Q: What does RPBE ΔSCF on r²SCAN+rVV10 geometries give for a C atom (bonded to 2 H and 2 C; 2.5 Å above the adsorbate-free surface's top heavy atom) of intact adsorbed Ru(EtCp)2 on Ir(111)-(2×2) with 0.25 ML of O in fcc sites (coverage 0.98 per nm²) (remark: its lab check passed, but had no case like this; partly dissociated, with a bond stretched by over 18%; the hole is probably overscreened in this small cell)?
A: The EB(C 1s) (EF = 0, calibrated to one experimental line) is 284.83 eV.

Task: estimate the r²SCAN+rVV10 result for 3L WS₂ (AbA-BcB-CaC) (sites lettered from the bottom, anions in capitals) (remark: not checked against measurements).
Answer: interlayer binding energy per van der Waals gap 22.02 meV/Å^2

Q: What does ωB97X-D3(BJ) give for the pre-reactive complex for HfI₄ + Si(NH₂)₄ → Hf(NHSi(NH₂)₃)I3 + HI (gas phase) (singlet; second reactant: a molecular model of an amino group; surface modeled: silicon nitride)?
A: The entropy change from the isolated reactants at 298 K and 1 bar is -179.4 J/(mol K), the d(Hf–N) of the additional bond between the reactants is 2.36 angstrom, the Mayer bond order of the additional Hf–N bond between the two reactants is 0.46 and the Hirshfeld group charge Q of the atoms originating from the first reactant is -0.38 e.

Task: estimate the PBEsol on HSE06 geometries result for Ta at an interstitial site in c-Si (charge +2, spin 3/2, about Td symmetry, nucleus: Si with 4 Si at 2.35 to 2.36 Å, 4.54 Å from the atom with the most spin, mean of 12 alike) (remark: sensitive to the k-mesh).
Answer: N↑ − N↓ in the atom's Voronoi cell 0.013 electrons

Q: What does LAK on r²SCAN geometries give for an H atom (neighbours Ga at 1.67 Å (which has 4 O), In at 2.34 Å (5 O); nearest O at 2.46 and 2.48 Å) at interstitial H (charge -1; as H on metal; nearest metals Ga at 1.7 Å, In at 2.3 Å, Ga at 2.5 Å, Ga at 2.6 Å and Zn at 3.1 Å) in amorphous InGaZnO4 (cooled at 270 K/ps) (remark: such values missed their lab check, which had only other elements; a learned potential made the glass; usually not the lowest form at this charge)?
A: The C_Q(²H) is 0.062 MHz and the ηQ is 0.20.

Q: What does rev-vdW-DF2 give for Br substituting for one Pt atom at a depth of 2.3 Å in Pt(111) (remark: this method missed its lab check on pure metals)?
A: The Br-for-Pt substitutional energy with μ(Br) = E(HBr, gas) − ½E(H₂, gas) and μ(Pt) = E(solid Pt) per atom is 2.52 eV and the E_segr from a like site at 4.6 Å depth to this site (negative if exothermic) is -0.32 eV.

Task: estimate the r²SCAN on HSE06 geometries result for Al on Si's site in 4H-SiC in P63mc (4H polytype, charge 0, spin 1/2, on the hexagonal site of Si, about C1 symmetry, nucleus: Si with 4 C at 1.86 to 1.90 Å, 1.86 Å from the atom with the most spin) (remark: the cell is far too small for this state; sensitive to the k-mesh).
Answer: N↑ − N↓ in the atom's Voronoi cell 0.003 electrons

Task: estimate the scalar-relativistic PBE0 result for a free pair of neutral germanium and hafnium atoms (lowest electronic state found, relative to the separate atoms) (remark: not checked against measurements).
Answer: interaction potential at an internuclear distance of 0.35 Å 8028.5 eV, interaction potential at an internuclear distance of 0.4 Å 5417.6 eV, interaction potential at an internuclear distance of 0.45 Å 3792.3 eV, interaction potential at an internuclear distance of 0.5 Å 2725.4 eV, interaction potential at an internuclear distance of 0.6 Å 1454.8 eV and interaction potential at an internuclear distance of 0.7 Å 795.8 eV

Q: What does PBE0-D3(BJ) on r²SCAN+rVV10 geometries give for one Kr atom in amorphous phase of HfSiO₄ (at one cell's lowest site, centred 3.32 Å from the nearest atom of the undisturbed glass, closest contact Kr to O 3.38 Å) (remark: not checked against measurements; a learned potential made the glass)?
A: The insertion energy (from the gas phase, negative when bound) is -0.36 eV.

Q: What does r²SCAN+rVV10 give for the reaction Hf(NMe2)3* → Hf(NMe2)2* + NMe2* (further dissociation; following Hf(NMe2)4 → Hf(NMe2)3* + NMe2*; the grafted Hf is bonded to three Ge of the surface) on bare Ge(100), with buckled dimers (p(2×2)) (1.28 nm² cell)?
A: The TS distance between the N and Ge atoms that become bonded is 2.00 angstrom, the TS bond length of the Hf–N bond that is cleaved is 3.20 angstrom and the minimum possible magnitude of the imaginary frequency at the saddle point is 69 1/cm.

Q: What does HSE06-D3//r²SCAN+rVV10 give for atomic O adsorbed on fluorinated wurtzite ZnO(10-10), with 11.9 F per nm² (coverage 0.75 per nm²) (remark: not checked against measurements; the surface is metastable, as it has a lower form; a bond of the surface opens)?
A: The ΔE_ads (negative means binding) is -1.85 eV and the adsorption energy using one-half the total energy of free O₂ as the zero is 0.86 eV.

Q: What does optB88-vdW//rev-vdW-DF2 give for the reaction MoO2Cl2* → MoO2Cl* + Cl* on Mo(110) precovered with 5.3 Cl per nm² (1.12 nm² cell) (remark: the same calculation in rev-vdW-DF2 missed its lab check on clean surfaces' barriers; the layer rearranges into a higher form than its reference, and a lower one may exist; an adsorbed state may be short-lived; it may split as it lands)?
A: The Ea from the adsorbed reactant is 0.21 eV.